| Crystal | Method | d-band center εd (top-layer Cu, vs. EF) [eV] |
|---|---|---|
| Cu (111) | r2SCAN+rVV10 | -2.63 |